Task: estimate the hybrid DFT (HSE06) result for N_O with added H near the a-SiO2/a-InGaZnO4 interface (3.0 Å into the amorphous InGaZnO4 from interface 1) (remark: one site in one model; includes a wider rearrangement of the stack; its depth differs with its charge; the passivant doesn't stay bonded at the defect; not checked against measurements).
Answer: hydrogen binding energy (positive when bound, relative to the free atom) for a charge-conserving reaction at q = +1 3.29 eV

Task: estimate the DFT (r2SCAN) result for F on N's site with added H near the interface of Si3N4 on the polar faces of GaN (6.1 Å into the GaN from interface 1, the Ga face, (0001), of GaN against Si3N4) (remark: one site in one model; not checked against measurements).
Answer: hydrogen binding energy (positive when bound, relative to the free atom) for a charge-conserving reaction at q = +2 0.60 eV, hydrogen binding energy (positive when bound, relative to the free atom) for a charge-conserving reaction at q = +1 2.69 eV, E_b vs. free H atom (E_F = E_V of GaN, positive when bound) 2.52 eV, H binding energy E_b (free-atom reference, positive if bound, E_F at GaN midgap) 1.60 eV and energy released on binding a free H atom with the Fermi level at the bottom of the GaN conduction band 2.09 eV

Q: What does hybrid DFT (HSE06) give for an O vacancy with added H near the interface of amorphous La2O3 on amorphous SiO2 (3.1 Å into the amorphous La2O3 from interface 1) (remark: one site in one model; not checked against measurements)?
A: The hydrogen binding energy (positive when bound, relative to the free atom) for a charge-conserving reaction at q = +1 is 3.42 eV and the hydrogen binding energy (positive when bound, relative to the free atom) for a charge-conserving reaction at q = 0 is 3.42 eV.

Q: What does DFT (r2SCAN) give for C on Ga's site with added H near the interface of Al2O3 on GaN(0001) (3.3 Å into the GaN from interface 1, the Ga face, (0001), of GaN against Al2O3) (remark: one site in one model; includes a wider rearrangement of the stack; an unsure charge correction; the passivant doesn't stay bonded at the defect; not checked against measurements)?
A: The hydrogen binding energy (positive when bound, relative to the free atom) for a charge-conserving reaction at q = +4 is 3.00 eV, the hydrogen binding energy (positive when bound, relative to the free atom) for a charge-conserving reaction at q = +3 is 2.05 eV and the E_b vs. free H atom (E_F = E_V of GaN, positive when bound) is 3.00 eV.

Task: estimate the DFT (r2SCAN) result for a Si vacancy with added H near the interface of nitrided SiO2 on 4H-SiC(11-20) (2.2 Å into the 4H-SiC from interface 1) (remark: one site in one model; the defect moves or rebonds away from this site; includes a wider rearrangement of the stack; a broken-symmetry spin state; not checked against measurements).
Answer: hydrogen binding energy (positive when bound, relative to the free atom) for a charge-conserving reaction at q = 0 3.71 eV

Task: estimate the HISS result for a P vacancy with added H near the interface of pseudomorphic In0.5Ga0.5As on InP(001) (2.3 Å into the InP from interface 1) (remark: one site in one model; not checked against measurements).
Answer: hydrogen binding energy (positive when bound, relative to the free atom) for a charge-conserving reaction at q = +2 2.86 eV, hydrogen binding energy (positive when bound, relative to the free atom) for a charge-conserving reaction at q = +1 1.94 eV, hydrogen binding energy (positive when bound, relative to the free atom) for a charge-conserving reaction at q = 0 2.56 eV, hydrogen binding energy (positive when bound, relative to the free atom) for a charge-conserving reaction at q = -1 2.12 eV, E_b vs. free H atom (E_F = E_V of In0.5Ga0.5As, positive when bound) 2.61 eV and H binding energy E_b (free-atom reference, positive if bound, E_F at In0.5Ga0.5As midgap) 2.20 eV

Q: What does hybrid DFT (HSE06) give for an O vacancy with added H near the interface of SiO2 on Si0.75Ge0.25(110) strained to Si (0.3 Å into the amorphous SiO2 from interface 1) (remark: one site in one model; not checked against measurements)?
A: The hydrogen binding energy (positive when bound, relative to the free atom) for a charge-conserving reaction at q = 0 is 1.45 eV, the E_b vs. free H atom (E_F = E_V of Si0.75Ge0.25, positive when bound) is 1.86 eV, the H binding energy E_b (free-atom reference, positive if bound, E_F at Si0.75Ge0.25 midgap) is 1.45 eV and the energy released on binding a free H atom with the Fermi level at the bottom of the Si0.75Ge0.25 conduction band is 1.56 eV.

Q: What does hybrid DFT (HSE06) give for a regular As–As bond with a single additional H atom, near the Al2O3/As-terminated In0.5Ga0.5As(001) interface (1.2 Å into the In0.5Ga0.5As from interface 2, the lower As-terminated (001) face of In0.5Ga0.5As against Al2O3) (remark: one site in one model; a lower state of another sort isn't counted; includes a wider rearrangement of the stack; not checked against measurements)?
A: The hydrogen binding energy (positive when bound, relative to the free atom) for a charge-conserving reaction at q = 0 is 2.02 eV.

Task: estimate the DFT (r2SCAN) result for a Si vacancy with added H near the interface of pseudomorphic Si0.75Ge0.25 on Si(001) (3.4 Å into the Si from interface 1) (remark: one site in one model; a nearby site is lower; a lower state of another sort isn't counted; not checked against measurements).
Answer: hydrogen binding energy (positive when bound, relative to the free atom) for a charge-conserving reaction at q = 0 3.10 eV and E_b vs. free H atom (E_F = E_V of Si0.75Ge0.25, positive when bound) 3.10 eV